DFT results

Q: What does r2SCAN give for an O atom (bonded to 2 In and 1 Ga; 3.33 Å from the defect) at interstitial H (charge -1; as a hydroxyl; nearest metals Ga at 2.5 Å, Zn at 2.7 Å, In at 3.0 Å, In at 3.2 Å and Zn at 3.6 Å) in amorphous InGaZnO4 (remark: not checked against measurements; a learned potential made the glass; metals trap two of the electrons, and in HSE06 such forms are almost never as stable as charge +1; includes a lasting rearrangement of the glass; without the cell's charged background, about 0.2 eV higher per unit of positive charge; with the core hole its sign may differ)?
A: The initial-state O 1s core-level shift (CLS) from the mean O binding energy in the defect-free film is -0.10 eV and the O 1s BE shift (initial state only, same atom, defective minus pristine) is 0.02 eV.

Task: estimate the HSE06 on r2SCAN geometries result for an In atom (bonded to 6 O at 2.13 to 2.30 Å) in amorphous In2O3 (defect-free, melt-quenched sample 1) (remark: such values missed their lab check, which had only other elements; a learned potential made the glass).
Answer: C_Q(¹¹⁵In) 109 MHz